DFT results

## diffusion of the interstitial O along the Σ5 (310)[001] symmetric tilt grain boundary in CsCl-type RuAl
DFT (r2SCAN) results
remark: not checked against measurements
defect formation energy at the boundary minus that of the same defect in bulk RuAl: -1.69 eV